{"compound": "monoclinic lithium plutonium bromide (LiPuBr4)", "space_group": "P2/m", "method": "r2SCAN+rVV10", "energy per unit area required to peel a layer from the bulk [meV/Å²]": 11.2, "energy per atom required to isolate a layer from the bulk [meV per atom]": 55, "monolayer ionization energy [eV]": 6.11, "electron affinity of the monolayer [eV]": 5.05}
{"compound": "triclinic C17H11NdO11", "space_group": "P-1", "method": "r2SCAN+rVV10", "remark": "4f levels left out", "energy per unit area required to peel a layer from the bulk [meV/Å²]": 23.1, "energy per atom required to isolate a layer from the bulk [meV per atom]": 36, "E_exf (unrelaxed layer) [meV/Å²]": 30.7, "monolayer ionization energy [eV]": 5.92}
{"compound": "Ni5SbTe2", "space_group": "I4/mmm", "method": "r2SCAN+rVV10", "energy per unit area required to peel a layer from the bulk [meV/Å²]": 30.9, "energy per atom required to isolate a layer from the bulk [meV per atom]": 55, "density of states D(EF) of the free-standing layer [per eV per atom]": 0.58, "monolayer work function [eV]": 4.36, "geometric thickness of one layer (without vdW radii) [angstrom]": 6.71}
{"compound": "triclinic C28H16Cu2F8N2O10", "space_group": "P-1", "method": "r2SCAN+rVV10", "energy per unit area required to peel a layer from the bulk [meV/Å²]": 24.7, "energy per atom required to isolate a layer from the bulk [meV per atom]": 36, "monolayer ionization energy [eV]": 6.35, "electron affinity of the monolayer [eV]": 4.57}
{"compound": "PaO2Cl", "space_group": "Cmcm", "method": "r2SCAN+rVV10", "energy per unit area required to peel a layer from the bulk [meV/Å²]": 14.4, "energy per atom required to isolate a layer from the bulk [meV per atom]": 30, "monolayer ionization energy [eV]": 8.21}
{"compound": "monoclinic As2O3 (arsenic trioxide)", "space_group": "P2_1", "system": "layer: kind 1 of 2", "method": "r2SCAN+rVV10", "energy per unit area required to peel a layer from the bulk [meV/Å²]": 16.5, "energy per atom required to isolate a layer from the bulk [meV per atom]": 61, "monolayer ionization energy [eV]": 6.31, "electron affinity of the monolayer [eV]": 2.09}
{"compound": "orthorhombic InSbTe3", "space_group": "Pnma", "method": "r2SCAN+rVV10", "energy per unit area required to peel a layer from the bulk [meV/Å²]": 19.3, "energy per atom required to isolate a layer from the bulk [meV per atom]": 92, "monolayer ionization energy [eV]": 5.06}
{"compound": "orthorhombic ZrNCl (zirconium nitride chloride)", "space_group": "Pmmn", "method": "r2SCAN+rVV10", "energy per unit area required to peel a layer from the bulk [meV/Å²]": 13.7, "energy per atom required to isolate a layer from the bulk [meV per atom]": 33, "monolayer ionization energy [eV]": 6.76, "electron affinity of the monolayer [eV]": 4.51, "geometric thickness of one layer (without vdW radii) [angstrom]": 5.65}
{"compound": "monoclinic BeCN2", "space_group": "Cm", "method": "r2SCAN+rVV10", "energy per unit area required to peel a layer from the bulk [meV/Å²]": 22.0, "energy per atom required to isolate a layer from the bulk [meV per atom]": 62, "monolayer ionization energy [eV]": 4.85, "electron affinity of the monolayer [eV]": 2.05}
{"compound": "monoclinic cobalt manganese oxide (CoMn2O6)", "space_group": "C2/m", "method": "r2SCAN+U+rVV10", "energy per unit area required to peel a layer from the bulk [meV/Å²]": 21.8, "energy per atom required to isolate a layer from the bulk [meV per atom]": 51, "monolayer ionization energy [eV]": 8.84, "electron affinity of the monolayer [eV]": 6.83}
{"compound": "Cr3(PO4)4", "space_group": "Cccm", "method": "r2SCAN+U+rVV10", "energy per unit area required to peel a layer from the bulk [meV/Å²]": 9.9, "energy per atom required to isolate a layer from the bulk [meV per atom]": 14, "exfoliation energy relative to a lower-energy bulk stacking [meV/Å²]": 11.5, "density of states D(EF) of the free-standing layer [per eV per atom]": 0.29}
{"compound": "monoclinic C14H20Cl2N2Na2O7S2", "space_group": "C2", "method": "r2SCAN+rVV10", "energy per unit area required to peel a layer from the bulk [meV/Å²]": 12.5, "energy per atom required to isolate a layer from the bulk [meV per atom]": 9, "monolayer ionization energy [eV]": 5.26, "electron affinity of the monolayer [eV]": 1.48}